r²SCAN predicts that Ag1 Nb3 S6 [P6<sub>3</sub>/mcm] has a main component V<sub>zz</sub> of the EFG tensor at Ag of -1.95 ×10²¹ V/m², an asymmetry parameter η of the Ag EFG tensor of 0.00, a main component V<sub>zz</sub> of the EFG tensor at S of -3.30 ×10²¹ V/m², an asymmetry parameter η of the S EFG tensor of 0.84, a magnitude of C<sub>Q</sub>(S) of 5.54 MHz and a highest-frequency S NQR line of 3.08 MHz.
r²SCAN gives Al2 Au1 Zr1 [P4/mmm] a ΔE<sub>f</sub> of -0.60 eV per atom.
r2SCAN+rVV10 shifted to the HSE06 gap predicts that Ag1 Sc1 Sr1 Te3 [C2/m] has a computed excess of the optical onset over the energy gap of 0.70 eV, a direct absorption edge (α = 10 μm⁻¹) of 2.14 eV, an optical absorption coefficient for vertical transitions at a wavelength of 589 nm of 9.0 per μm and a η<sub>max</sub> of an ideal 0.5 μm thick solar cell (direct transitions only) of 15.5 %.
r²SCAN gives Ti1 Zn4 [Imma] a main component V<sub>zz</sub> of the EFG tensor at Ti of -2.78 ×10²¹ V/m², an asymmetry parameter η of the Ti EFG tensor of 0.03, a magnitude of C<sub>Q</sub>(Ti) of 16.6 MHz and a highest-frequency Ti NQR line of 3.56 MHz.
r2SCAN+rVV10 gives Cu1 Rb1 Se3 Y1 [P2<sub>1</sub>/m] an ε<sub>2</sub>^inter(0.5 eV) of 8.8, an ε<sub>2</sub>^inter(0.75 eV) of 3.4, an ε<sub>2</sub>^inter(1 eV) of 2.3, an ε<sub>2</sub>^inter(1.25 eV) of 1.6, an ε<sub>2</sub>^inter(1.5 eV) of 1.8 and an ε<sub>2</sub>^inter(2 eV) of 1.8.
r²SCAN gives Ba1 Ga2 Ge2 O8 [C2/c] a B/G of 2.76, a longitudinal elastic wave velocity (v<sub>l</sub>) of 4.95 km/s, a v<sub>t</sub> of 2.45 km/s, a mean sound speed of 2.75 km/s, a Θ<sub>D</sub> of 326 K and a theoretical minimum κ<sub>L</sub> of 0.87 W/m·K.
r²SCAN predicts that H4 Mn1 N2 O4 S1 [Pccn] has a net magnetization of 0.00 μB per atom.
r²SCAN gives Pd1 Sr3 Zn2 [Pnma] a main component V<sub>zz</sub> of the EFG tensor at Pd of 5.10 ×10²¹ V/m², an asymmetry parameter η of the Pd EFG tensor of 0.37, a magnitude of C<sub>Q</sub>(Pd) of 81.4 MHz and a highest-frequency Pd NQR line of 23.8 MHz.